Relaxed structures from a DFT study of an O vacancy holding one H in amorphous In-Sn oxide (In:Sn = 9:1)

They can include metastable forms and reference structures, such as a clean host or a free molecule. Learned potentials proposed many of the starting structures, and made any amorphous part.

A periodic cell (HIn54O92Sn6, charge +1), relaxed in r2SCAN:
153
Lattice="12.6085 0 0 0 12.6085 0 0 0 12.6085" pbc="T T T"
In 6.249 1.529 0.109
O 7.029 7.49 0.056
O 12.166 8.602 0.129
O 10.212 6.581 0.356
O 6.018 10.997 0.425
In 4.274 9.715 0.735
O 0.187 11.835 0.702
In 12.383 6.383 0.773
In 8.269 11.103 0.792
In 6.072 5.139 0.928
In 1.141 9.786 0.901
O 2.774 11.097 0.926
In 11.818 2.81 0.974
In 2.46 0.558 1.116
O 9.801 3.868 1.241
O 4.698 0.784 1.345
O 2.014 6.353 1.421
O 7.523 0.378 1.545
O 6.406 3.106 1.543
In 10.622 8.872 1.581
O 1.096 2.177 1.735
In 8.691 2.181 1.82
In 2.14 4.176 1.853
O 12.553 4.622 2.012
O 4.855 8.171 1.961
In 7.02 8.179 2.016
H 3.642 2.873 2.088
In 9.411 5.785 2.096
O 10.699 1.308 2.249
O 9.862 11.005 2.248
O 7.307 5.862 2.445
Sn 5.852 12.097 2.382
O 4.437 5.506 2.508
In 11.76 12.008 2.524
O 9.044 7.955 2.612
O 12.281 9.948 2.57
O 11.818 7.226 2.693
O 7.225 10.467 2.731
O 2.259 9.002 2.84
Sn 3.215 7.187 2.868
In 5.052 2.669 3.147
O 2.228 0.266 3.217
O 4.658 10.774 3.22
O 8.798 2.698 3.834
O 5.958 0.893 3.893
In 1.087 1.962 3.954
O 2.243 3.746 3.979
In 12.21 5.438 4.012
In 0.428 8.623 4.035
O 9.992 5.666 4.145
In 5.878 5.965 4.1
O 1.551 6.624 4.12
O 6.757 8.028 4.137
In 8.765 10.931 4.105
In 2.78 11.017 4.057
O 12.224 0.333 4.369
In 10.485 1.61 4.473
O 11.88 3.216 4.566
O 5.521 3.971 4.687
In 5.791 9.722 4.742
O 4.076 6.88 4.841
In 8.856 7.473 4.776
O 9.589 9.377 5.09
O 1.128 10.391 5.137
O 9.257 0.003 5.239
In 8.804 4.27 5.206
In 2.521 5.237 5.457
O 7.502 5.914 5.52
O 6.988 11.207 5.561
In 7.031 0.818 5.705
O 11.922 7.904 5.673
O 3.937 9.802 5.677
O 3.052 12.519 5.944
O 0.384 5.175 6.099
In 0.775 12.232 6.115
O 1.124 1.841 6.242
O 7.697 2.773 6.249
In 12.114 3.328 6.74
In 5.816 3.878 6.74
In 4.12 7.989 6.771
O 10.478 1.744 6.86
O 5.287 1.77 6.851
In 3.12 1.852 6.941
In 10.634 9.207 6.875
O 3.54 4.025 6.966
O 10.115 4.427 6.995
O 6.272 8.771 6.974
O 9.203 7.452 7.114
O 11.628 11.467 7.1
In 0.396 7.066 7.226
O 2.449 6.643 7.281
In 3.6 11.082 7.398
Sn 9.836 12.442 7.353
O 5.092 6.195 7.487
In 7.122 6.92 7.591
O 7.815 0.242 7.674
In 7.144 10.61 7.713
O 9.28 10.484 7.944
In 8.857 2.956 7.985
O 7.376 4.757 7.964
O 1.732 11.802 8.136
O 12.148 8.83 8.278
In 10.041 6.053 8.398
O 3.469 9.229 8.359
O 5.378 11.647 8.439
Sn 3.57 5.465 8.627
In 5.694 1.124 8.825
O 12.505 3.198 8.801
O 12.031 6.276 8.921
In 0.048 10.817 8.933
O 3.526 1.573 9.062
O 10.149 0.234 9.309
O 7.208 2.461 9.38
O 2.156 4.521 9.631
O 4.826 4.167 9.676
O 7.045 6.839 9.761
In 11.579 1.754 9.87
O 9.728 2.773 9.877
O 7.392 10.259 9.881
In 6.903 4.579 9.999
In 2.321 0.132 10.101
O 3.528 7.042 10.071
O 9.898 8.125 10.132
O 0.237 0.049 10.189
In 0.176 4.787 10.215
O 9.314 5.394 10.172
Sn 3.034 9.149 10.329
O 1.106 9.546 10.304
In 8.527 1.023 10.504
In 12.073 8.207 10.543
Sn 9.27 10.051 10.494
O 11.233 10.417 10.527
O 3.523 11.153 10.539
In 3.254 3.146 10.803
In 5.653 11.107 10.766
O 6.266 0.503 10.87
In 5.59 7.292 11.103
O 4.933 9.196 11.229
O 0.605 6.527 11.396
In 8.713 6.988 11.499
O 9.159 11.882 11.614
In 9.557 3.914 11.7
O 2.773 1.345 11.754
O 11.698 4.141 11.842
In 11.451 12.096 11.789
O 11.185 1.522 11.954
O 7.544 4.86 11.959
In 2.692 6.318 12.013
O 4.731 5.736 12.122
O 8.252 2.14 12.258
O 2.667 8.557 12.339
O 2.379 4.215 12.364
O 9.117 9.385 12.5

A periodic cell (HIn54O92Sn6, charge +1), relaxed in HSE06:
153
Lattice="12.6085 0 0 0 12.6085 0 0 0 12.6085" pbc="T T T"
In 6.27 1.505 0.106
O 9.153 9.447 0.062
O 12.174 8.614 0.171
O 10.221 6.541 0.352
O 6.023 11 0.448
In 4.266 9.735 0.719
O 0.164 11.816 0.73
In 12.385 6.429 0.793
In 11.829 2.816 0.937
In 6.053 5.114 0.907
In 1.148 9.796 0.947
O 2.77 11.116 0.927
In 8.31 11.16 0.899
In 2.492 0.581 1.125
O 9.798 3.854 1.191
O 4.718 0.779 1.334
O 2.012 6.368 1.416
O 6.373 3.105 1.501
O 7.519 0.407 1.57
O 1.101 2.195 1.714
In 10.64 8.881 1.66
In 8.738 2.165 1.8
In 2.121 4.198 1.846
O 4.858 8.204 1.944
O 12.535 4.64 1.977
In 7.02 8.162 1.974
In 9.4 5.756 2.07
O 10.722 1.318 2.233
H 3.612 2.84 2.206
O 7.29 5.864 2.396
O 9.872 11.033 2.358
Sn 5.852 12.095 2.388
O 4.431 5.538 2.502
In 11.76 12.009 2.548
O 9.031 7.923 2.59
O 12.286 9.953 2.604
O 11.834 7.239 2.718
O 2.263 8.998 2.826
O 7.229 10.507 2.765
Sn 3.217 7.2 2.86
In 5.093 2.654 3.139
O 2.27 0.325 3.225
O 4.656 10.803 3.254
O 8.831 2.714 3.8
O 5.968 0.887 3.894
In 1.087 1.983 3.943
O 2.151 3.813 3.961
In 12.224 5.432 3.992
O 9.987 5.65 4.111
In 5.865 5.975 4.075
O 1.559 6.645 4.118
O 6.74 8.034 4.098
In 0.469 8.643 4.054
In 2.815 11.104 4.109
In 8.757 10.908 4.178
O 12.241 0.351 4.362
In 10.489 1.607 4.463
O 11.879 3.207 4.568
O 5.521 3.983 4.661
In 8.826 7.447 4.724
In 5.789 9.718 4.735
O 4.076 6.888 4.838
O 9.6 9.306 5.054
O 1.161 10.44 5.118
O 9.253 0.014 5.231
In 8.795 4.264 5.183
In 2.502 5.259 5.458
O 7.502 5.915 5.48
O 6.975 11.198 5.573
In 7.028 0.802 5.706
O 11.981 7.957 5.701
O 3.964 9.804 5.705
O 3.064 12.515 5.979
O 0.357 5.187 6.085
In 0.779 12.248 6.134
O 1.146 1.844 6.235
O 7.681 2.766 6.203
In 12.111 3.321 6.724
In 5.8 3.857 6.702
O 10.474 1.732 6.845
In 4.127 7.989 6.778
O 5.279 1.768 6.855
In 10.597 9.148 6.873
In 3.122 1.855 6.957
O 3.541 4.033 6.955
O 10.077 4.372 6.966
O 6.293 8.753 6.986
O 9.201 7.402 7.138
O 11.66 11.518 7.128
In 0.391 7.071 7.243
O 2.435 6.641 7.285
Sn 9.839 12.442 7.331
In 3.608 11.071 7.423
O 5.068 6.217 7.511
In 7.115 6.898 7.585
O 7.82 0.292 7.664
O 9.251 10.517 7.72
In 7.157 10.593 7.713
O 7.326 4.731 7.929
In 8.814 2.893 7.952
O 1.742 11.774 8.153
O 12.086 8.824 8.31
In 10.046 5.964 8.35
O 3.481 9.22 8.368
O 5.407 11.624 8.445
Sn 3.558 5.471 8.635
In 5.699 1.102 8.816
O 12.463 3.193 8.782
O 12.01 6.247 8.89
In 0.027 10.809 8.93
O 3.531 1.552 9.06
O 10.126 0.209 9.299
O 7.176 2.456 9.379
O 2.137 4.508 9.617
O 4.788 4.19 9.717
O 7.029 6.795 9.743
In 11.556 1.741 9.848
O 9.693 2.732 9.84
O 7.48 10.303 9.903
In 6.872 4.559 9.967
In 2.324 0.115 10.103
O 9.32 5.355 10.132
O 3.507 7.042 10.079
O 0.24 0.049 10.176
In 0.162 4.793 10.192
O 9.89 8.149 10.272
Sn 3.033 9.154 10.328
O 1.104 9.531 10.271
In 8.524 0.987 10.497
O 3.542 11.151 10.533
In 12.066 8.231 10.584
O 11.216 10.432 10.554
Sn 9.271 10.029 10.709
In 3.225 3.144 10.798
In 5.684 11.093 10.769
O 6.285 0.484 10.869
In 5.613 7.309 11.092
O 4.941 9.201 11.211
O 0.58 6.524 11.402
In 8.718 6.882 11.487
O 2.756 1.348 11.743
In 9.552 3.867 11.657
O 9.175 11.896 11.69
O 11.688 4.076 11.77
In 11.487 12.106 11.792
O 11.191 1.511 11.932
O 7.534 4.853 11.922
In 2.69 6.339 12.015
O 8.256 2.119 12.244
O 4.738 5.821 12.156
O 2.667 8.585 12.327
O 2.442 4.235 12.38
O 7.083 7.553 12.605
